According to BEEF-vdW, AsGa4In2N4Sb (C2) (remark: doubtful: the cell and its end members may not have kept one structure) has an energy of mixing from InGa2N2As and InGa2N2Sb in the Imm2 structure of -1.093 meV/atom. According to r²SCAN, AlB3N4 (P-4m2) ((001) biaxial strain, ε = +2.4%) has a calculated smallest direct gap of 3.787 eV.